DFT results

## YScZnIn (F-43m), (110) surface, 5.0 Å film
LDA results
work function Φ: 3.65 eV

## Pd5Se4(100) surface (P21/c, #14), d_slab = 12.9 Å
PBEsol results
work function Φ: 5.24 eV

## Ti2AlO5 (Cmcm), (001) surface, 9.7 Å film
r2SCAN results
work function Φ: 3.13 eV

## HgIrCl6 (C2, #5), two-dimensional structure, number of layers: 2
BEEF-vdW results
work function Φ: 7.20 eV

## Ti6RuCu5 (Cmm2), (010) surface, 13.1 Å film
HSE06 results
work function Φ: 4.21 eV

## Ti3Te(111) surface (Pm-3m, #221), d_slab = 9.4 Å
PBEsol results
work function Φ: 3.90 eV

## Zr2C (R-3m), (10-11) surface, 11.3 Å film
HSE06 results
work function Φ: 3.01 eV

## Ta2CN(11-20) surface (P3m1, #156), d_slab = 9.7 Å
PBEsol results
work function Φ: 4.00 eV

## Ga-III(001) surface (I4/mmm, #139), d_slab = 11.2 Å
PBEsol results
remark: doubtful
work function Φ: 4.08 eV
lab value: Ga (Cmce): work function 4.12 eV (photoelectric)

## PtAl3 (Pnma), (100) surface, 10.2 Å film
mBEEF results
work function Φ: 4.50 eV

## Pt4Cu(110) surface (I4/m, #87), d_slab = 12.9 Å
r2SCAN results
work function Φ: 5.36 eV

## Hf4ZrSTe9, neutral tellurium vacancy (site 7 of 9) in a sheet, supercell size: 30 atoms
HSE06 results
remark: doubtful
work function Φ: 4.62 eV

## Cu2BSe3(100) surface (Cmc21, #36), d_slab = 5.5 Å
BEEF-vdW results
work function Φ: 5.47 eV

## Ca2Pd2Ag(100) surface (Immm, #71), d_slab = 4.5 Å
HSE12s+SOC results
work function Φ: 3.27 eV

## VSn2Se6 (C2/m), sheet, 1 layer
r²SCAN+D3(BJ) results
work function Φ: 5.86 eV

## VSb3Se8 (R-3m, #166), two-dimensional structure, 1-layer
v2-sregTM results
work function Φ: 5.55 eV

## Ba3SnCl2, (010)-oriented slab, around 10 Å in thickness, indices relative to the ordered structure's axes
r2SCAN results
work function Φ: 2.20 eV

## HfZr5In4 (P4/mmm), (110) surface, 8.8 Å film
PBEsol results
work function Φ: 3.97 eV

## MoRu4Al3(100) surface (I4/mmm, #139), d_slab = 4.2 Å
PBEsol results
work function Φ: 4.85 eV

## Ca4Mg (I4/m), (101) surface, 11.1 Å film
MVS results
work function Φ: 2.69 eV

## V3Mo2Cr4(10-10) surface (P-3m1, #164), d_slab = 3.6 Å
PBEsol results
work function Φ: 4.20 eV

## ZrCu2Ga(10-10) surface (P63/mmc, #194), d_slab = 7.2 Å
HSE06 results
work function Φ: 3.81 eV

## As3Se4 (R-3m, #166), two-dimensional structure, number of layers: 2
vdW-DF3-opt1 results
work function Φ: 4.66 eV

## Y2FeGa6, (111)-oriented slab, around 15 Å in thickness, indices relative to the ordered structure's axes, outermost Ga exchanged for In
SOGGA results
work function Φ: 4.27 eV